Simulation summary

Compound	Space group	System	Method	Remark	Magnetization M [μB per atom]
A15 Cr3Ge	-	at the lattice parameters of Cr3Si	LDA	-	0.0
AgTi	I41/amd	-	GGA-PBEsol	-	0.7
AgNi	P-3m1	on the lattice of RuNi	GGA-PBEsol	doubtful	0.2
AgCo2Ge	Fm-3m, no. 225	at the lattice parameters of LiCo2Ge	LDA (VWN)	-	0.0